Q: What does ωB97M-V//ωB97X-D3(BJ) give for gaseous Sn(tBu)(NMe2) (name: (tert-butyl)(dimethylamido)tin)?
A: The spin multiplicity of the ground state is 1.

Task: estimate the scalar-relativistic ωB97M-V result for an isolated system of one neutral germanium atom and one neutral tantalum atom (lowest electronic state found, relative to the separate atoms) (remark: not checked against measurements).
Answer: interatomic potential at 0.8 Å 465.7 eV and interatomic potential at 0.9 Å 283.2 eV

Q: What does RPBE//r2SCAN+rVV10 give for the removal of one surface atom as CO2(g) on 4H-SiC(0001), with one H on each top Si atom, after adsorbing 6.1 O per nm² (0.98 nm² cell) (remark: not checked against measurements; a rebuilt layer, which a real surface needn't reach; an upper bound; on the hexagonally stacked one of this polytype's two terraces; this coverage is unstable against its neighbours, or a lower structure was missed)?
A: The removal energy of the most easily removed site found, with surface species providing any ligands is 5.65 eV.

Q: What does rev-vdW-DF2 on r2SCAN+rVV10 geometries give for the reaction Si-CH3 + HCl → Si-Cl + CH4 of one molecule with one Si-CH3 bond in amorphous hydrogenated silicon carbide (a-SiC:H) containing 42 at.% hydrogen (Si40C44H60 model) (at one 1.89 Å bond picked as typical, with the attacked Si bonded to 3 C and 1 Si, and the leaving C to 3 H and 1 Si at angles of 107°, 107° and 119° to the bond) (remark: not checked against measurements; the glass is a bond-switching model)?
A: The pre-reactive complex energy relative to the separated reactants (free molecule and empty glass) is -0.53 eV.

Task: estimate the DD-PBE0 on r2SCAN geometries result for amorphous WO3 with one added Na atom (charge +1, Fermi level at mid-gap, mean over cells' lowest sites) (remark: not checked against measurements; a learned potential made the glass).
Answer: solution energy relative to a free sodium atom -5.85 eV

Q: What does HSE06//r2SCAN+rVV10 give for a single Rh adatom on bare InP(110) (remark: the same calculation in r2SCAN+rVV10 missed its lab check on barriers; it lies within the top layers, so is no ordinary adatom)?
A: The hopping barrier along the easiest diffusion direction is 0.393 eV and the surface migration energy by the hopping mechanism, second easiest direction is 1.139 eV.

Task: estimate the rev-vdW-DF2 result for the adsorbed SiCl3N(C(CH3)(NCH(CH3)2))(CH(CH3)2) species on NiSi2(111) terminated at its Si layer (remark: a lower, chelated state may have been missed).
Answer: ΔE_ZPE upon adsorption -0.01 eV, sum of net atomic Bader charges over the adsorbate -0.08 e, work-function difference between the surface with and without the adsorbate, one adsorbate per 1.54 nm² -0.12 eV and wavenumber of the stiffest harmonic adsorbate mode 3065 cm^-1

Q: What does LAK on r2SCAN geometries give for an In atom (neighbours O at 2.08, 2.12, 2.15, 2.22 and 2.23 Å; nearest metal Ga at 3.13 Å; 4.61 Å from the defect) at an O vacancy (charge +1; the missing O was bonded to 1 Ga and 2 Zn; nearest metals Ga at 1.7 Å, Zn at 2.0 Å, Zn at 2.1 Å, Zn at 3.0 Å and Ga at 3.5 Å) in a-InGaZnO (In:Ga:Zn = 2:1:3) (remark: not checked against measurements; a learned potential made the glass; the isotropic part lacks core polarization; this form is never the stable one in HSE06)?
A: The A_iso(¹¹⁵In) is 66.1 MHz, the smallest-magnitude principal value of the ¹¹⁵In hyperfine tensor is 63.4 MHz, the middle eigenvalue of the In-115 hyperfine matrix (ordered by magnitude) is 64.0 MHz and the largest-magnitude principal value of the ¹¹⁵In hyperfine tensor is 70.8 MHz.